Calculated properties

potassium gallium scandium oxide (K2GaScO4) (P2/m) was studied in HISS+SOC (remark: doubtful), where its hole effective mass (harmonic mean over directions) equals 1.308 mₑ.
Within r2SCAN, potassium strontium thallium chloride (KSrTlCl6) (P312) (remark: doubtful) is found to have a hole effective mass (harmonic mean over directions) of 6.377 mₑ.
KNaMg2As2 (P4mm) was studied in r2SCAN+D4 (remark: doubtful), where its hole effective mass (harmonic mean over directions) equals 0.413 mₑ.
In2Al5As4P3 (R3m) was studied in r2SCAN, where its hole effective mass (harmonic mean over directions) equals 0.314 mₑ.
AgZnInTe2Se (P1) was studied in r2SCAN (remark: doubtful), where its hole effective mass (harmonic mean over directions) equals 0.194 mₑ.
AgPN2 (I-42d) was studied in LDA, where its hole effective mass (harmonic mean over directions) equals 1.295 mₑ, its Hill shear modulus equals 86.97 GPa, its polycrystalline Young's modulus (Hill) equals 230.1 GPa, its c11 equals 317.7 GPa and its c12 equals 149.9 GPa.
Within AM05, Cs5HBr4 (I4/m) (remark: doubtful) is found to have a hole effective mass (harmonic mean over directions) of 3.440 mₑ.
SrCaNI (P-3m1) was studied in PBEsol (remark: doubtful), where its hole effective mass (harmonic mean over directions) equals 3.927 mₑ.
indium aluminum gallium selenide (In2AlGaSe4) (C2) was studied in AM05 (remark: doubtful: it relaxed to a cell whose proportions differ from the given one's by over 8%), where its hole effective mass (harmonic mean over directions) equals 0.912 mₑ.
KInP2S6 (Imm2) was studied in MS2, where its hole effective mass (harmonic mean over directions) equals 0.828 mₑ.
beryllium cadmium sulfide (BeCd4S5) (I-4) was studied in r2SCAN+D4, where its hole effective mass (harmonic mean over directions) equals 0.419 mₑ.
sodium cadmium phosphide (NaCdP) (P63/mmc) was studied in r2SCAN+rVV10+SOC, where its hole effective mass (harmonic mean over directions) equals 0.159 mₑ.
Li2ZnSiS2Te2 (C2) was studied in r2SCAN, where its hole effective mass (harmonic mean over directions) equals 1.275 mₑ.
rubidium cesium sulfide (RbCsS) (F-43m) was studied in HLE17 (remark: doubtful), where its hole effective mass (harmonic mean over directions) equals 3.035 mₑ.
Within LDA, Ca2SiTe4 (I-42m) is found to have a hole effective mass (harmonic mean over directions) of 0.925 mₑ.
magnesium boron nitride (Mg3BN3) (P63/m) was studied in AM05, where its hole effective mass (harmonic mean over directions) equals 1.955 mₑ and its total-energy difference E − E_P4/mmm equals -58.94 meV atom⁻¹.
Within r2SCAN, BaSr7Si16 (Pm) is found to have a hole effective mass (harmonic mean over directions) of 0.390 mₑ, a highest phonon frequency at q = 0 for the cell used in the calculation of 509.4 cm-1 and an E_mix (ref. BaSi2 and SrSi2, both Pnma) of 11.38 meV atom⁻¹.
Within r2SCAN, magnesium cadmium zinc telluride (MgCdZn2Te4) (I-42m) is found to have a hole effective mass (harmonic mean over directions) of 0.301 mₑ.
Within r2SCAN, thallium cadmium chloride (Tl3Cd2Cl7) (I4/mmm) (remark: doubtful) is found to have a hole effective mass (harmonic mean over directions) of 1.736 mₑ.
Within rMS-RPBEl, MgZn3Ge4O12 (C2) (remark: doubtful) is found to have a hole effective mass (harmonic mean over directions) of 2.053 mₑ.
BaSrH3Br (C2/m) was studied in optPBE-vdW, where its hole effective mass (harmonic mean over directions) equals 0.409 mₑ and its E_mix (ref. Ba2H3Br and Sr2H3Br, both P-3m1) equals 6.483 meV atom⁻¹.
Within BEEF-vdW, MgLaNO (Pmc21) (remark: doubtful) is found to have a hole effective mass (harmonic mean over directions) of 1.192 mₑ.
B2NP (Pmn21) was studied in r2SCAN+D4, where its hole effective mass (harmonic mean over directions) equals 0.349 mₑ.
Within HSE06, RbNaMg2As2 (P4mm) (remark: doubtful) is found to have a hole effective mass (harmonic mean over directions) of 0.605 mₑ.